DFT results

* an isolated pair of neutral F and Mo atoms, lowest electronic state found, relative to the separate atoms: scalar-relativistic Hartree-Fock (remark: not checked against measurements) two-body interaction energy at 0.5 Å separation 772.2 eV, two-body interaction energy at 0.6 Å separation 429.2 eV, two-body interaction energy at 0.7 Å separation 237.5 eV, two-body interaction energy at 0.8 Å separation 135.3 eV, two-body interaction energy at 0.9 Å separation 80.13 eV, two-body interaction energy at 1 Å separation 49.11 eV
* isolated Be⁰–Se⁰ atom pair, lowest electronic state found, relative to the separate atoms: scalar-relativistic Hartree-Fock (remark: not checked against measurements) two-body interaction energy at 0.1 Å separation 9499.0 eV, two-body interaction energy at 0.125 Å separation 6588.2 eV, two-body interaction energy at 0.15 Å separation 4764.9 eV, two-body interaction energy at 0.2 Å separation 2713.2 eV, two-body interaction energy at 0.25 Å separation 1695.1 eV, two-body interaction energy at 0.3 Å separation 1143.8 eV
* isolated As⁰–Y⁰ atom pair, lowest electronic state found, relative to the separate atoms: scalar-relativistic LDA (remark: not checked against measurements) two-body interaction energy at 0.7 Å separation 620.6 eV, two-body interaction energy at 0.8 Å separation 374.9 eV, two-body interaction energy at 0.9 Å separation 238.6 eV, two-body interaction energy at 1 Å separation 156.0 eV, two-body interaction energy at 1.1 Å separation 102.7 eV, two-body interaction energy at 1.2 Å separation 67.41 eV
* an isolated pair of neutral Mg and Bi atoms, lowest electronic state found, relative to the separate atoms: scalar-relativistic LDA (remark: not checked against measurements) two-body interaction energy at 0.25 Å separation 9401.1 eV, two-body interaction energy at 0.3 Å separation 6051.0 eV, two-body interaction energy at 0.35 Å separation 4093.4 eV, two-body interaction energy at 0.4 Å separation 2869.1 eV, two-body interaction energy at 0.45 Å separation 2055.5 eV, two-body interaction energy at 0.5 Å separation 1499.2 eV
* isolated Be⁰–Ba⁰ atom pair, lowest electronic state found, relative to the separate atoms: scalar-relativistic LDA (remark: not checked against measurements) two-body interaction energy at 0.125 Å separation 10137.4 eV, two-body interaction energy at 0.15 Å separation 7399.9 eV, two-body interaction energy at 0.2 Å separation 4326.0 eV, two-body interaction energy at 0.25 Å separation 2702.4 eV, two-body interaction energy at 0.3 Å separation 1785.3 eV, two-body interaction energy at 0.35 Å separation 1243.0 eV
* isolated C⁰–P⁰ atom pair, lowest electronic state found, relative to the separate atoms: scalar-relativistic LDA (remark: not checked against measurements) two-body interaction energy at 1.3 Å separation -4.067 eV, two-body interaction energy at 1.4 Å separation -5.958 eV
* isolated Ca⁰–Rh⁰ atom pair, lowest electronic state found, relative to the separate atoms: scalar-relativistic r²SCAN (remark: not checked against measurements) two-body interaction energy at 1.2 Å separation 39.58 eV, two-body interaction energy at 1.3 Å separation 22.96 eV, two-body interaction energy at 1.4 Å separation 12.41 eV, two-body interaction energy at 1.5 Å separation 5.863 eV, two-body interaction energy at 1.6 Å separation 1.930 eV, two-body interaction energy at 1.8 Å separation -1.523 eV
* isolated Ca⁰–Pb⁰ atom pair, lowest electronic state found, relative to the separate atoms: scalar-relativistic r²SCAN (remark: not checked against measurements) two-body interaction energy at 0.3 Å separation 9347.5 eV, two-body interaction energy at 0.35 Å separation 6292.7 eV, two-body interaction energy at 0.4 Å separation 4344.5 eV, two-body interaction energy at 0.45 Å separation 3081.2 eV, two-body interaction energy at 0.5 Å separation 2251.1 eV, two-body interaction energy at 0.6 Å separation 1281.8 eV
* an isolated pair of neutral Mn and Mo atoms, lowest electronic state found, relative to the separate atoms: scalar-relativistic MP2 (remark: not checked against measurements; less sure, as one determinant describes the pair poorly; far from CCSD(T), as second order isn't enough) two-body interaction energy at 1.6 Å separation -4.285 eV
* isolated He⁰–Zn⁰ atom pair, lowest electronic state found, relative to the separate atoms: scalar-relativistic CCSD(T) (remark: not checked against measurements) two-body interaction energy at 0.25 Å separation 791.3 eV, two-body interaction energy at 0.3 Å separation 511.2 eV, two-body interaction energy at 0.35 Å separation 345.7 eV, two-body interaction energy at 0.4 Å separation 243.7 eV, two-body interaction energy at 0.45 Å separation 178.1 eV, two-body interaction energy at 0.5 Å separation 134.0 eV
* an isolated pair of neutral Zn and Ag atoms, lowest electronic state found, relative to the separate atoms: scalar-relativistic CCSD(T) (remark: not checked against measurements) two-body interaction energy at 1.5 Å separation 15.98 eV, two-body interaction energy at 1.6 Å separation 9.941 eV, two-body interaction energy at 1.8 Å separation 3.586 eV, two-body interaction energy at 2 Å separation 0.997 eV, two-body interaction energy at 2.2 Å separation 0.000 eV, two-body interaction energy at 2.4 Å separation -0.320 eV
* isolated Lu⁰–Pt⁰ atom pair, lowest electronic state found, relative to the separate atoms: scalar-relativistic LDA (remark: not checked against measurements) two-body interaction energy at 1 Å separation 272.5 eV
* an isolated pair of neutral Kr and Cs atoms, lowest electronic state found, relative to the separate atoms: scalar-relativistic Hartree-Fock (remark: not checked against measurements) two-body interaction energy at 0.7 Å separation 1001.1 eV, two-body interaction energy at 0.8 Å separation 614.9 eV, two-body interaction energy at 0.9 Å separation 397.1 eV, two-body interaction energy at 1 Å separation 269.6 eV, two-body interaction energy at 1.1 Å separation 189.1 eV, two-body interaction energy at 1.2 Å separation 135.1 eV
* isolated Cr⁰–Re⁰ atom pair, lowest electronic state found, relative to the separate atoms: scalar-relativistic r²SCAN (remark: not checked against measurements) two-body interaction energy at 0.7 Å separation 674.6 eV, two-body interaction energy at 0.8 Å separation 376.0 eV, two-body interaction energy at 0.9 Å separation 214.4 eV
* isolated Rb⁰–Os⁰ atom pair, lowest electronic state found, relative to the separate atoms: scalar-relativistic PBE0 (remark: not checked against measurements; lacks spin-orbit coupling, which matters here) two-body interaction energy at 1.8 Å separation 5.619 eV, two-body interaction energy at 2 Å separation 2.176 eV, two-body interaction energy at 2.2 Å separation 0.386 eV, two-body interaction energy at 2.4 Å separation -0.511 eV, two-body interaction energy at 2.6 Å separation -1.017 eV
* an isolated pair of neutral Mg and Cr atoms, lowest electronic state found, relative to the separate atoms: scalar-relativistic LDA (remark: not checked against measurements) two-body interaction energy at 0.15 Å separation 9981.8 eV, two-body interaction energy at 0.2 Å separation 5689.6 eV, two-body interaction energy at 0.25 Å separation 3579.0 eV, two-body interaction energy at 0.3 Å separation 2434.1 eV, two-body interaction energy at 0.35 Å separation 1677.2 eV, two-body interaction energy at 0.4 Å separation 1161.8 eV
* isolated V⁰–W⁰ atom pair, lowest electronic state found, relative to the separate atoms: scalar-relativistic CCSD(T) (remark: not checked against measurements; lacks spin-orbit coupling, which matters here) two-body interaction energy at 1.1 Å separation 69.71 eV, two-body interaction energy at 1.2 Å separation 38.84 eV, two-body interaction energy at 1.3 Å separation 20.15 eV, two-body interaction energy at 1.4 Å separation 9.138 eV, two-body interaction energy at 1.5 Å separation 2.954 eV, two-body interaction energy at 1.6 Å separation -0.189 eV
* isolated Cr⁰–Cu⁰ atom pair, lowest electronic state found, relative to the separate atoms: scalar-relativistic MP2 (remark: not checked against measurements) two-body interaction energy at 0.25 Å separation 7562.7 eV, two-body interaction energy at 0.3 Å separation 4880.5 eV, two-body interaction energy at 0.35 Å separation 3327.5 eV, two-body interaction energy at 0.4 Å separation 2368.3 eV, two-body interaction energy at 0.45 Å separation 1648.2 eV, two-body interaction energy at 0.5 Å separation 1152.0 eV
* an isolated pair of neutral C and Te atoms, lowest electronic state found, relative to the separate atoms: scalar-relativistic MP2 (remark: not checked against measurements) two-body interaction energy at 0.15 Å separation 10233.3 eV, two-body interaction energy at 0.2 Å separation 5968.5 eV, two-body interaction energy at 0.25 Å separation 3713.9 eV, two-body interaction energy at 0.3 Å separation 2441.7 eV, two-body interaction energy at 0.35 Å separation 1693.6 eV, two-body interaction energy at 0.4 Å separation 1226.9 eV
* an isolated pair of neutral Ca and Sn atoms, lowest electronic state found, relative to the separate atoms: scalar-relativistic MP2 (remark: not checked against measurements) two-body interaction energy at 0.7 Å separation 594.7 eV, two-body interaction energy at 0.8 Å separation 367.1 eV, two-body interaction energy at 0.9 Å separation 239.2 eV, two-body interaction energy at 1 Å separation 161.5 eV, two-body interaction energy at 1.1 Å separation 111.1 eV, two-body interaction energy at 1.2 Å separation 76.38 eV
* isolated Sr⁰–I⁰ atom pair, lowest electronic state found, relative to the separate atoms: scalar-relativistic ωB97M-V (remark: not checked against measurements) two-body interaction energy at 2.4 Å separation -1.057 eV, two-body interaction energy at 2.6 Å separation -2.371 eV
* isolated Sn⁰–Re⁰ atom pair, lowest electronic state found, relative to the separate atoms: scalar-relativistic ωB97M-V (remark: not checked against measurements) two-body interaction energy at 0.4 Å separation 8239.0 eV, two-body interaction energy at 0.45 Å separation 5695.6 eV, two-body interaction energy at 0.5 Å separation 4062.8 eV, two-body interaction energy at 0.6 Å separation 2220.0 eV, two-body interaction energy at 0.7 Å separation 1271.7 eV, two-body interaction energy at 0.8 Å separation 747.4 eV
* isolated Cr⁰–Sr⁰ atom pair, lowest electronic state found, relative to the separate atoms: scalar-relativistic CCSD(T) (remark: not checked against measurements; less sure, as one determinant describes the pair poorly) two-body interaction energy at 1.5 Å separation 14.75 eV, two-body interaction energy at 1.8 Å separation 5.345 eV
* isolated Co⁰–Rb⁰ atom pair, lowest electronic state found, relative to the separate atoms: scalar-relativistic Hartree-Fock (remark: not checked against measurements) two-body interaction energy at 1.2 Å separation 49.05 eV, two-body interaction energy at 1.3 Å separation 33.84 eV, two-body interaction energy at 1.4 Å separation 23.64 eV, two-body interaction energy at 1.5 Å separation 17.06 eV, two-body interaction energy at 1.6 Å separation 12.61 eV, two-body interaction energy at 1.8 Å separation 7.354 eV